Li11B12C12 (P-31m) by DFT (r2SCAN) -> net spin moment 0.00 μ_B/atom